- α-quartz SiO2, C–Ge complex (C_O–Ge_Si), charge 0, spin 1, about C1 symmetry, nucleus: O with 1 Si at 1.60 Å and 1 Ge at 1.74 Å, 2.93 Å from the atom with the most spin: HSE06 ¹⁷O principal hyperfine coupling constant (smallest in magnitude) -3.42 MHz, oxygen-17 hyperfine interaction tensor eigenvalue with the middle absolute value -3.88 MHz, largest-magnitude principal value of the ¹⁷O hyperfine tensor -7.63 MHz, core spin-polarisation contribution to A_iso(¹⁷O) 0.85 MHz